Simulation summary

At the HSE06 level, Ba4Zn2N2AsP (Pm) shows a computed band gap of 1.41 eV.

At the PET-MAD-S 1.6+D3(BJ) (machine-learned potential) level, MgTa2S4 (Pnnm) shows a bulk modulus B of 92 GPa.

According to HSE06, Mo on the Zr site in Zr4FeCo (I422, no. 97) (1 in every 16 substituted) has an energy of substitution of 1.14 eV.

According to mBEEF, a neutral S vacancy in a sheet of PtS2 (36-atom cell) (remark: doubtful) has an electron affinity (EA) of 5.14 eV.

According to WC, a neutral Mg vacancy in Mg3PdGa2Al3 (P31m) (27-atom cell, from the pure elements) (remark: doubtful: it includes the strain energy of another functional's geometry) has a defect formation energy of 1.49 eV.

At the r2SCAN level, a LaCu2SnSb(110) slab (P4/nmm, no. 129) (6.6 Å slab) shows a mean NN distance of 2.717 Å, a distance between the top and bottom atomic planes of the slab of 5.047 Å and a shortest interatomic distance of 2.548 Å.

At the PBEsol level, a LuB2C(010) slab (Pbam, no. 55) (13.5 Å slab) shows a density of states N(E) averaged over approximately EF ± 0.2 eV of 0.243 states/eV per atom.

At the rVV10 level, Sb on the Sn site (next to 3 S and 3 Se) in NbSn4S8Se2 (P-3m1, no. 164) (1 in every 16 substituted) shows an energy of substitution of 0.80 eV.

At the LDA level, Ge substituting for Sn in Ta3Sn (Pm-3n) (1 in 8) shows a density of states N(E) averaged over approximately EF ± 0.4 eV of 0.990 states/eV per atom.

According to WC, IrCo5Al6 (C2/m, no. 12) has a density of states N(E) averaged over approximately EF ± 0.4 eV of 0.460 states/eV per atom.

According to HSE06, P substituting for Se in Hg4SSe2Te (Pmm2) (1 in 8) has a computed E_LUMO − E_HOMO of 0.000 eV.

At the HSE06 level, Ti8Co2PdSb4 (C2, no. 5) shows a density of states N(E) averaged over approximately EF ± 0.4 eV of 0.540 states/eV per atom.